First-principles data

CeCu6O8Br [Fm-3m] by r²SCAN → O quadrupolar coupling constant CQ (absolute value) 5.93 MHz, highest ν_NQR(O) 1.77 MHz, principal component of the electric field gradient at the bromine site -0.66 ×10²¹ V/m², EFG asymmetry parameter η at the Br site 0.00, Br quadrupolar coupling constant CQ (absolute value) 4.95 MHz, highest ν_NQR(Br) 2.47 MHz
Tl4BiSc3Te8 [R-3m] by r2SCAN+rVV10 → Sc quadrupolar coupling constant CQ (absolute value) 1.88 MHz, highest ν_NQR(Sc) 0.383 MHz